First-principles data

amorphous oxide of In and Ga in the atomic ratio 1:2, In atom (bonded to 6 O; 3.69 Å from the defect) at interstitial H (charge -1; as H on metal; nearest metals Ga at 1.6 Å, In at 1.9 Å, Ga at 2.9 Å, Ga at 3.3 Å and In at 3.6 Å) by DFT-r2SCAN (remark: such values missed their lab check, which had only other elements; a learned potential made the glass; usually not the lowest form at this charge) -> nuclear quadrupole interaction constant C_Q(¹¹⁵In) 102 MHz, quadrupole asymmetry parameter η 0.57